Within MACE-MPA-0 (machine-learned potential), orthorhombic AlP$_{3}$N$_{4}$ (Pmm2) (remark: doubtful: it includes the strain energy of another functional's geometry) is found to have a ΔH$_{f}$ of 0.15 eV atom⁻¹.
tetragonal hafnium germanate (P$\bar{4}$m2) was studied in revPBE (remark: doubtful: it includes the strain energy of another functional's geometry), where its ΔH$_{f}$ equals -2.14 eV atom⁻¹.
Within DFT (PBE), tetragonal HfZrSr$_{2}$O$_{6}$ (P4mm) is found to have a ΔH$_{f}$ of -3.27 eV atom⁻¹.
Within DFT (PBEsol), tetragonal PbCuSrO$_{4}$ (I4mm) is found to have a ΔH$_{f}$ of -1.39 eV atom⁻¹.